Calculated properties

compound; symmetry; system; method; remark; result
C10H6Ga2F4N4; C2/m; +1.5% uniaxial strain along [001]; r2SCAN+rVV10; -; average volume per atom 11.6 Å³/atom
rhombohedral OsLiP2O6; #160; -; r²SCAN; doubtful; hole effective mass mh* harmonically averaged over directions 7.839 m_0
monoclinic BiO2; #15; -; DFT-LDA; -; electron band mass 0.65 m_0
FeCo3Al2; P4/mmm; +1% uniaxial strain along [001], other dimensions held; MACE-MPA-0 (machine-learned potential); -; "E_strain 0.956 meV/atom; stress along the uniaxial loading direction (positive for tension) 2.608 GPa"
orthorhombic Na2Ge4O9; #29; -; vdW-DF-cx; doubtful: it includes the strain energy of another functional's geometry; heat of formation -1.74 eV per atom
orthorhombic Co2NiSi2; #51; -; PET-OMat-S (machine-learned potential); without LO-TO splitting; top zone-centre optical mode 441 cm⁻¹
triclinic C18H10F6; #2; at 6 GPa; DFT-LDA; -; computed minimum direct band gap 0.907 eV
Ti2Nb3CrN6; P3m1; on the lattice of Hf2Nb3CrN6; PBEsol+DMFT; -; "maximum PM-phase persistent d-shell moment 2.405 μ_B; highest instantaneous on-site magnetic moment of the d electrons 2.761 μ_B"
α-N; #205; at 4 GPa; SevenNet-l3i5+D3(BJ) (machine-learned potential); -; average volume per atom 14.3 Å³/atom
RbCrI3; C2/m; -; HSE; -; largest on-site spin moment 3.774 μ_B
tetragonal AlAgS2; #84; -; r²SCAN; -; heat of formation -0.83 eV per atom
hexagonal Sn2N2Se; #194; -; BEEF-vdW; -; average volume per atom 16.7 Å³/atom
cubic SnMg2S4; #227; -; MACE-MPA-0 (machine-learned potential); -; average volume per atom 21.6 Å³/atom
LN-type TiZnO3; -; -; PET-OMat-S (machine-learned potential); -; bulk modulus 166 GPa
tetragonal Zr2Pr2O5S2; #139; -; MACE-MPA-0 (machine-learned potential); without LO-TO splitting; top zone-centre optical mode 830 cm⁻¹
tetragonal Cr8Ta; #139; +2.25% shear strain between [100] and [001]; PET-OMat-S (machine-learned potential); -; "E_strain 1.752 meV/atom; shear component of the stress tensor 1.999 GPa"